First-principles data

- CN₃Ta₂W₂ [P3m1]: MACE-MPA-0 (machine-learned potential) volume 10.5 Å³ per atom
- NbS₄W₂ [C2/m]: PET-OMat-S (machine-learned potential) volume 16.8 Å³ per atom